First-principles data

compound & symmetry & system & theory & remark & result \\
\hline
MgO$_{6}$Zn$_{5}$ & #8 & - & DFT (r2SCAN) & - & unit-cell parameter a 11.80 Å; b-axis lattice constant 3.245 Å; c-axis length 7.641 Å \\
As$_{2}$Ga$_{3}$P & #44 & $\mathrm{S_{P}}$ center, 1 in 5 & DFT (PBEsol) & - & unit-cell parameter a 3.984 Å; b-axis lattice constant 11.86 Å; c-axis length 5.594 Å; ⟨d$_{NN}$⟩ (dopant site, 4-fold coordination) 2.455 Å; lattice volume change on a per-atom basis 1.258 % \\
GeSi5N8 & Pm & Bi substituting for Si (site 5 of 5), 1 in 15 & DFT (PBE) & - & unit-cell parameter a 7.895 Å; b-axis lattice constant 3.017 Å; c-axis length 7.838 Å; ⟨d$_{NN}$⟩ (dopant site, 4-fold coordination) 2.132 Å; lattice volume change on a per-atom basis 3.777 % \\
HfTiMo2Si4 & C2/m & - & DFT (r2SCAN) & - & unit-cell parameter a 12.73 Å; b-axis lattice constant 4.076 Å; c-axis length 4.761 Å; ρ 7.196 g cm⁻³; mean nearest-neighbour distance 2.530 Å; β (conventional cell) 97.58 ° \\
Re2MoO9 & Cmmm & Br substituting for O (site 3 of 4), 1 in 18 & DFT (PBE) & - & unit-cell parameter a 7.351 Å; b-axis lattice constant 12.84 Å; c-axis length 4.031 Å; ⟨d$_{NN}$⟩ (dopant site, 2-fold coordination) 2.269 Å; lattice volume change on a per-atom basis 5.994 % \\
boron phosphide & - & two-dimensional structure & DFT (PBEsol) & - & unit-cell parameter a 3.203 Å; mean nearest-neighbour distance 1.849 Å; z$_{max}$ − z$_{min}$ of the atomic positions 0.000 Å; mean interatomic distance between boron and its 3 nearest neighbouring atoms 1.849 Å \\
CMoNTi & #156 & - & DFT (PBEsol) & - & unit-cell parameter a 2.905 Å; c-axis length 10.97 Å \\
BiSbSeTe2 & R3m & under +1.5% of biaxial strain in the (0001) plane & PBE+D3(BJ) & - & unit-cell parameter a 4.306 Å; c-axis length 29.03 Å \\
HfTiO4 & Pmc21 & Nb substituting for Hf, 1 in 4 & DFT (r2SCAN) & - & unit-cell parameter a 3.902 Å; b-axis lattice constant 9.188 Å; c-axis length 6.149 Å; ⟨d$_{NN}$⟩ (dopant site, 5-fold coordination) 1.925 Å; lattice volume change on a per-atom basis -0.248 % \\
CdMnO$_{2}$ & #166 & - & DFT (PBE) & not the ground state & unit-cell parameter a 3.264 Å; c-axis length 16.11 Å \\
Al$_{2}$N$_{7}$Sc$_{3}$Y$_{2}$ & #160 & $\mathrm{Si_{N}}$ center (site 2 of 7), 4.76% Si & DFT (PBEsol) & - & unit-cell parameter a 3.199 Å; c-axis length 54.96 Å; ⟨d$_{NN}$⟩ (dopant site, 6-fold coordination) 2.476 Å; lattice volume change on a per-atom basis 3.135 % \\
molybdenum mononitride & #194 & $\mathrm{W_{Mo}}$ center (site 1 of 2), 1 in 16 & DFT (PBE) & - & unit-cell parameter a 2.862 Å; c-axis length 11.41 Å; ⟨d$_{NN}$⟩ (dopant site, 6-fold coordination) 2.135 Å; lattice volume change on a per-atom basis 0.153 % \\